formula & space group & case & functional & remark & result \\
\hline
reaction Ti(CH3CH(CH3)O)4(g) + 9/4 [Al(CH3)2Cl]2(g) → Al3Ti(s) + 3/2 AlCl3(g) + 4 CH3C(CH3)O(g) + 3 CH3CCH(g) + 19/2 H2(g) & - & - & optB88-vdW//rev-vdW-DF2 & this method missed its lab check, putting depositions too far uphill & electronic reaction energy 18.53 eV; reaction free energy with each gas at 1 bar (200 °C) 7.12 eV; reaction free energy with each gas at 1 bar (300 °C) 5.19 eV; reaction free energy with each gas at 1 bar (400 °C) 3.25 eV \\
theta-CuGa2 & P4/mmm & - & GGA-PBEsol & not checked against measurements & electron-phonon coupling constant λ 0.367; transport electron-phonon coupling constant λ_tr (along a) 0.397; transport electron-phonon coupling constant λ_tr (along c) 0.338; logarithmic average phonon energy ω_log 13.5 meV \\
a-In-Zn-O (cation ratio In:Zn = 1:3) & - & O atom (bonded to 2 In and 2 Zn; 2.70 Å from the defect) (the lower in coupling of 2 such) at interstitial H (charge -1; as a hydroxyl; nearest metals Zn at 2.2 Å, Zn at 2.3 Å, In at 2.5 Å, In at 2.6 Å and In at 2.6 Å) & HSE06 on r2SCAN geometries & such values missed their lab check; a learned potential made the glass; it may ionize in a larger cell; metals trap two of the electrons, and in HSE06 such forms are almost never as stable as charge +1; includes a lasting rearrangement of the glass & quadrupole coupling C_Q of ¹⁷O -1.03 MHz \\
substitutional Mo at the Ta site 0.8 Å below the Si-terminated TaSi2(10-12) surface & - & - & rev-vdW-DF2 & this method missed its lab check on pure metals & substitution energy (Mo taken from solid Mo, Ta returned to solid Ta) -0.06 eV; segregation energy (from the like site 4.2 Å deep, negative if this site is favored) -0.24 eV \\